Calculations on NiAg₇ (Fm3̄m) with HSE yield a lowest optical phonon frequency at Γ (imaginary shown as negative) of 50.48 1/cm.
Calculations on TiZrTaSe6 (P3m1) with r2SCAN+rVV10 yield a lowest optical phonon frequency at Γ (imaginary shown as negative) of 21.52 1/cm.
With MACE-MPA-0 (machine-learned potential), we obtain for VW3 (P4/mmm) a lowest optical phonon frequency at Γ (imaginary shown as negative) of 150.9 1/cm.
With GGA-PBEsol, we obtain for Zn₂SnSiO₆ (R3) a lowest optical phonon frequency at Γ (imaginary shown as negative) of 110.1 1/cm, a one-third of the trace of the high-frequency dielectric tensor of 4.511, a static refractive index n(0) averaged over directions of 2.124 and a birefringence (ne − no) of -0.032.
With Stillinger-Weber (force field), we obtain for Zn₅S₂Te₃ (R3m) a lowest optical phonon frequency at Γ (imaginary shown as negative) of 40.30 1/cm.
Calculations on GeSi₃ (P6̄m2) with r²SCAN yield a lowest optical phonon frequency at Γ (imaginary shown as negative) of 73.69 1/cm.
With PET-OMAD-S (machine-learned potential), we obtain for Mg₄AuAl (I422) a lowest optical phonon frequency at Γ (imaginary shown as negative) of 93.94 1/cm.
Calculations on Hf2TiSSe5 (Cm) with rVV10 yield a lowest optical phonon frequency at Γ (imaginary shown as negative) of -93.68 1/cm.
Calculations on Y₂O₂BrI (P4mm) with r2SCAN+D3(BJ) yield a lowest optical phonon frequency at Γ (imaginary shown as negative) of 63.28 1/cm.
With r2SCAN+D3(BJ), we obtain for ZrTiTe4 (C2/m) (-1.2% uniaxial strain along [100]) a lowest optical phonon frequency at Γ (imaginary shown as negative) of 56.62 1/cm.
Calculations on Be₂MgCdSe₄ (I4̄) with r²SCAN yield a lowest optical phonon frequency at Γ (imaginary shown as negative) of 77.08 1/cm.
With HSE, we obtain for Ca2NiAuN (P4/mmm) a lowest optical phonon frequency at Γ (imaginary shown as negative) of 43.18 1/cm.
With GGA-PBEsol, we obtain for HfTaSi₂CGe₃ (Cm) a lowest optical phonon frequency at Γ (imaginary shown as negative) of 67.47 1/cm.
With PET-MAD-S 1.6 (machine-learned potential), we obtain for CdZn₃S₄ (P4̄m2) a lowest optical phonon frequency at Γ (imaginary shown as negative) of 52.64 1/cm.
Calculations on zirconium triselenide (ZrSe₃) (P2₁/m) (+1% [010] uniaxial strain) with rVV10 yield a lowest optical phonon frequency at Γ (imaginary shown as negative) of 40.59 1/cm.
Calculations on InSbS₃ (Cmc2₁) with rVV10 yield a lowest optical phonon frequency at Γ (imaginary shown as negative) of 21.18 1/cm.
Calculations on Rh2ZnMg (P4/mmm) with HSE yield a lowest optical phonon frequency at Γ (imaginary shown as negative) of 140.8 1/cm.
With GGA-PBEsol, we obtain for Ti₄IrAu (P4/mmm) (fixed Ti₄IrCu cell) a lowest optical phonon frequency at Γ (imaginary shown as negative) of 80.20 1/cm.
With PET-OMAD-S (machine-learned potential), we obtain for MgIn2Te4 (I4/m) a lowest optical phonon frequency at Γ (imaginary shown as negative) of 30.48 1/cm.
Calculations on Nb₃VMo₄ (P4/mmm) with PET-OMat-S (machine-learned potential) yield a lowest optical phonon frequency at Γ (imaginary shown as negative) of 51.57 1/cm.
With HSE, we obtain for LaAgN (P4/nmm) a lowest optical phonon frequency at Γ (imaginary shown as negative) of 75.39 1/cm.
With r²SCAN, we obtain for strontium peroxide (SrO₂) (Cmcm) (under uniaxial strain of +2.25% in the [001] direction, other dimensions fixed) a lowest optical phonon frequency at Γ (imaginary shown as negative) of 92.30 1/cm, a one-third of the trace of the high-frequency dielectric tensor of 2.656 and a static refractive index n(0) averaged over directions of 1.630.
Calculations on AuSnSb (P3m1) (under 1.5 GPa) with GGA-PBEsol yield a lowest optical phonon frequency at Γ (imaginary shown as negative) of 99.31 1/cm.
Calculations on CaRuNiGa₂ (I4̄m2) with SevenNet-l3i5 (machine-learned potential) yield a lowest optical phonon frequency at Γ (imaginary shown as negative) of 84.42 1/cm.
With HSE, we obtain for FrRb3Br4 (Cmmm) a lowest optical phonon frequency at Γ (imaginary shown as negative) of 28.53 1/cm.
Calculations on Fe2Si (P-3m1) (+2.25% shear strain between [0001] and [11-20]) with CHGNet 0.3.0 (machine-learned potential) yield a lowest optical phonon frequency at Γ (imaginary shown as negative) of 59.36 1/cm.
Measurements on unstrained BP (F-43m) find a refractive index of 3.3 (at 496 nm, 298 K, Brewster angle). Measurements on unstrained BP (zinc-blende, F-43m) find an electronic permittivity of 8.2. With BLYP, we obtain for zinc-blende BP (F-43m) (-2% uniaxial strain along [110]) a lowest optical phonon frequency at Γ (imaginary shown as negative) of 774.9 1/cm, a one-third of the trace of the high-frequency dielectric tensor of 8.807 and a static refractive index n(0) averaged over directions of 2.968.
Calculations on Ba2Cu3S5 (Cmmm) with MACE-MPA-0 (machine-learned potential) yield a lowest optical phonon frequency at Γ (imaginary shown as negative) of 17.81 1/cm.
With GGA-PBEsol, we obtain for CsRb3Tl2Ag2Te4 (Pm) (on the lattice of CsRb3Tl2In2Te4) a lowest optical phonon frequency at Γ (imaginary shown as negative) of 13.98 1/cm.
With r²SCAN, we obtain for Ag2Na3H5 (C2/m) (on the lattice of K2Na3H5) a lowest optical phonon frequency at Γ (imaginary shown as negative) of -578.8 1/cm, a one-third of the trace of the high-frequency dielectric tensor of 4.310 and a static refractive index n(0) averaged over directions of 2.076.
Calculations on Sc₃In₂N₅ (C2/m) with PET-MAD-S 1.6 (machine-learned potential) yield a lowest optical phonon frequency at Γ (imaginary shown as negative) of 122.1 1/cm, an average lattice thermal conductivity at 300 K of 11.71 W m-1 K-1 and a directionally averaged lattice thermal conductivity at 300 K without isotope scattering of 11.72 W m-1 K-1.
In experiments on unstrained SiO2 (amorphous), the electronic permittivity is 2.25. In experiments on unstrained SiO2 (phase not stated), the refractive index is 1.55 (average index). Calculations on silica (SiO₂) (Ibam) (-3.6% isotropic strain within the (010) plane) with r²SCAN yield a lowest optical phonon frequency at Γ (imaginary shown as negative) of -82.41 1/cm, a one-third of the trace of the high-frequency dielectric tensor of 2.416 and a static refractive index n(0) averaged over directions of 1.554.